Computed values

Compound	Symmetry	Method	net magnetization [μB/atom]
In₃Cu₃Y₂Gd	Amm2, #38	DFT-r2SCAN	0.00
U3Ir3Sb4	I-43d	DFT-r2SCAN	0.24
Co₂V₄Si₅	Ibam, #72	DFT-r2SCAN	0.00
VFe4Pt	F-43m	DFT-r2SCAN	1.36